When a neutral C interstitial (C(i)) in CrNi7 in Fm-3m, no. 225 (32-atom cell) is calculated with DFT (PBEsol), the average DOS within approximately ±0.4 eV of the Fermi level is 1.489 states/eV per atom, the spin polarization P close to the Fermi level is -3.81 %, the total spin moment per cell is 15.52 Bohr magnetons and the maximum atom-resolved spin moment is 1.834 Bohr magnetons.
When a neutral La-on-Y antisite defect (LaY) in LaYGaAl in F-43m, no. 216 (32-atom cell) is calculated with r²SCAN+SOC, the average DOS within approximately ±0.4 eV of the Fermi level is 0.439 states/eV per atom.
When a neutral Pd vacancy defect (VPd) (next to 3 Au, 4 Pd and 5 Pt) in Pt3Pd4Au in C2/m, no. 12 (32-atom cell) is calculated with HSE06 hybrid DFT, the average DOS within approximately ±0.4 eV of the Fermi level is 1.020 states/eV per atom.
We ran vdW-DF2 on In substituting for Si (9-fold site) in ScRh3Si7 in R-3c (1 in 28) and found that its average DOS within approximately ±0.4 eV of the Fermi level is 0.138 states/eV per atom.
When a Ta substitutional on Zr (TaZr) (8-fold site) in Zr5Pb3Te in P63/mcm, no. 193 (1 in 20) is calculated with DFT (PBEsol), the average DOS within approximately ±0.4 eV of the Fermi level is 0.525 states/eV per atom.
When a neutral Si vacancy in Pd5SnSi in P4/mmm (28-atom cell) is calculated with r²SCAN+rVV10, the average DOS within approximately ±0.4 eV of the Fermi level is 0.370 states/eV per atom.
We ran vdW-DF-cx on an Ag substitutional on Rh (AgRh) in RhAl5 in I4/mcm, no. 140 (25% Ag) and found that its average DOS within approximately ±0.4 eV of the Fermi level is 0.302 states/eV per atom.
We ran DFT (PBEsol) on a Mo substitutional on vanadium (Mo(V)) (next to 6 N) in Zr4V2C3N3 in P3m1, no. 156 (1 in 6) and found that its average DOS within approximately ±0.4 eV of the Fermi level is 0.400 states/eV per atom, its spin polarization P close to the Fermi level is 18.72 %, its total spin moment per cell is 2.243 Bohr magnetons and its maximum atom-resolved spin moment is 0.888 Bohr magnetons.
We ran DFT-LDA on a neutral Ca vacancy defect (VCa) in CaZrIr2 in P4/mmm, no. 123 (32-atom cell) and found that its average DOS within approximately ±0.4 eV of the Fermi level is 0.408 states/eV per atom.
We ran r²SCAN+SOC on TiMo5PtAl in Pmm2 and found that its average DOS within approximately ±0.4 eV of the Fermi level is 0.901 states/eV per atom.
When a neutral Zr vacancy defect (VZr) in ZrGa2Al in I-4m2, no. 119 (36-atom cell) is calculated with DFT-LDA, the average DOS within approximately ±0.4 eV of the Fermi level is 0.344 states/eV per atom.
We ran HSE06 hybrid DFT on a neutral Ir vacancy defect (Va(Ir)) in V6IrGe in Pm-3, no. 200 (32-atom cell) and found that its average DOS within approximately ±0.4 eV of the Fermi level is 0.774 states/eV per atom.
We ran DFT (PBEsol) on HfNb2VC4 in I4/mmm and found that its average DOS within approximately ±0.4 eV of the Fermi level is 0.412 states/eV per atom.
When a substitutional Sc atom (ScY) in hcp Y (1 in 36) is calculated with r2SCAN meta-GGA, the average DOS within approximately ±0.4 eV of the Fermi level is 1.620 states/eV per atom.
When Zr3Pt2AuAl3 in P31m, no. 157 is calculated with HSE06 hybrid DFT, the average DOS within approximately ±0.4 eV of the Fermi level is 0.391 states/eV per atom.
When Y2Ni4Ga3Si in P-4m2, no. 115 is calculated with r²SCAN+rVV10, the average DOS within approximately ±0.4 eV of the Fermi level is 0.587 states/eV per atom.